{"compound": "Nb4Na13O17", "space_group": "No. 2", "method": "HSE06", "calculated band gap [eV]": 2.90}
{"compound": "Mo2AgNa3O8", "space_group": "No. 166", "method": "HSE06", "calculated band gap [eV]": 4.27}
{"compound": "Ca4SiS2", "space_group": "Cmcm", "method": "r²SCAN", "atomic volume [A^3/atom]": 26.4}
{"compound": "Al12O17", "space_group": "No. 186", "method": "r²SCAN", "magnetic moment per atom [μB per atom]": 0.00}
{"compound": "PtCo2CuTe6", "space_group": "No. 162", "method": "r²SCAN", "magnetic moment per atom [μB per atom]": 0.00}
{"compound": "NbGaBa2O6", "space_group": "No. 225", "method": "r²SCAN", "mass density [g/cc]": 6.75, "signed distance to the hull of all other phases (positive above) [meV atom⁻¹]": -5, "energy of cohesion [eV per atom]": 5.98}
{"compound": "FeZnYBaO5", "space_group": "No. 99", "method": "HSE06", "E(lowest non-FM order) − E(FM) [meV per magnetic atom]": -172}
{"compound": "Ga2BeO4", "space_group": "No. 227", "method": "r²SCAN", "formation energy [eV per atom]": -2.23}